Calculated properties

Calculations on tetragonal Cu1 La1 O1 Se1 (P4/nmm, tetragonal) with hybrid DFT (HSE06) yield a calculated energy band gap of 2.7 eV. Experiment gives it a band gap of 2.8 eV (ZrCuSiAs type). Calculations on cubic Mg1 Se4 Y2 (Fd-3m, cubic) with DD-r2SCANH with spin-orbit coupling yield a calculated energy band gap of 2.6 eV. With hybrid DFT (HSE06), we obtain for CuBr (Cmcm) a calculated energy band gap of 2.7 eV. When CuBr (zincblende, F-43m) is measured, the band gap is 3.1 eV. Calculations on hexagonal N3 Y1 Zn3 (P63/mmc, hexagonal) with hybrid DFT (HSE06) yield a calculated energy band gap of 1.8 eV. Calculations on monoclinic Ag1 As3 K2 Se6 (P21/c, monoclinic) with r2SCAN+rVV10 yield a calculated energy band gap of 1.6 eV. Calculations on orthorhombic Ba6 Ge1 O18 Ti5 (Amm2, orthorhombic) with hybrid DFT (HSE06) yield a calculated energy band gap of 3.4 eV. Calculations on hexagonal Nb1 O2 (P63/mmc, hexagonal) with DFT (r2SCAN) yield a calculated energy band gap of 0.0 eV. When Nb1 O2 (I41/a) is measured, the band gap is 0.88 eV. With hybrid DFT (HSE06), we obtain for Li2SeO4·H2O (P21) a calculated energy band gap of 6.4 eV. Calculations on K2NiC2 (P-3m1) with hybrid DFT (HSE06) yield a calculated energy band gap of 1.1 eV. With hybrid DFT (HSE06), we obtain for orthorhombic Au1 K2 Nb1 O4 (Amm2, orthorhombic) a calculated energy band gap of 3.0 eV. Calculations on tetragonal Br4 Ce1 F1 Li1 (I-4, tetragonal) with hybrid DFT (HSE06) yield a calculated energy band gap of 2.2 eV. With hybrid DFT (HSE06), we obtain for cubic Cu3 Na1 Se4 Ti1 (P-43m, cubic) a calculated energy band gap of 2.4 eV. With hybrid DFT (HSE06), we obtain for orthorhombic Al1 Cl1 Se1 (Pnma, orthorhombic) a calculated energy band gap of 4.6 eV. With DFT (r2SCAN), we obtain for triclinic F6 Hg2 Li1 Sb1 (P1, triclinic) a calculated energy band gap of 2.9 eV. With DD-r2SCANH with spin-orbit coupling, we obtain for cubic Na2WO4 a calculated energy band gap of 8.9 eV. With DFT (r2SCAN), we obtain for Li3Cu2P2 (P63mc) a calculated energy band gap of 0.0 eV. With hybrid DFT (HSE06), we obtain for half-Heusler ScNiBi (F-43m) a calculated energy band gap of 0.3 eV. Calculations on monoclinic Cl3 Sn1 (C2, monoclinic) with hybrid DFT (HSE06) yield a calculated energy band gap of 2.8 eV. Calculations on monoclinic Cl1 Cs3 F5 Rh1 (Cm, monoclinic) with QSGW yield a calculated energy band gap of 7.3 eV. With hybrid DFT (HSE06), we obtain for Ag2BeGeTe4 (I-4) a calculated energy band gap of 1.0 eV. Calculations on cubic K1 O3 Sb1 (Pm-3m, cubic) with r2SCAN+rVV10 yield a calculated energy band gap of 0.0 eV. With DD-r2SCANH with spin-orbit coupling, we obtain for orthorhombic Ba1 Cu1 Se3 Y1 (Cmcm, orthorhombic) a calculated energy band gap of 2.0 eV. With DFT (r2SCAN), we obtain for HoTl2In4 (Cmmm) (remark: 4f levels left out) a calculated energy band gap of 0.0 eV. With DFT (r2SCAN), we obtain for hexagonal Be2 Sc1 (P6/mmm, hexagonal) a calculated energy band gap of 0.0 eV.